Hg5Te4Se [R3m] by r2SCAN+rVV10 → average atomic basin volume of mercury from Bader analysis 29.5 Å^3, average atomic basin volume of tellurium from Bader analysis 38.9 Å^3, average atomic basin volume of selenium from Bader analysis 32.7 Å^3